Calculated properties

Task: estimate the HSE06 result for a V_As–2H complex near the Al$_{2}$O$_{3}$/As-terminated In$_{0.5}$Ga$_{0.5}$As(001) interface (1.1 Å into the In0.5Ga0.5As from interface 1, the upper As-terminated (001) face of In0.5Ga0.5As against Al2O3) (remark: one site in one model; one charge is only metastable; this method missed its lab check).
Answer: E$_{t}$ − E$_{v}$ (+1/0), In$_{0.5}$Ga$_{0.5}$As 0.94 eV, E$_{t}$ − E$_{v}$ (+1/-1), In$_{0.5}$Ga$_{0.5}$As 0.83 eV and E$_{t}$ − E$_{v}$ (0/-1), In$_{0.5}$Ga$_{0.5}$As 0.73 eV